Compound	Space group	System	Theory	Volume [Å³ per atom]
In<sub>5</sub>Ga<sub>2</sub>As<sub>2</sub>Sb<sub>5</sub>	R3m	at 1 GPa	MACE-MPA-0 (machine-learned potential)	31.8